Computed values

r2SCAN run on Ca5In2Sn [I4/mcm] finished: reflectance (450 nm) = 55 %, reflectance (550 nm) = 57 %, reflectance (633 nm) = 52 %, reflectance (650 nm) = 53 %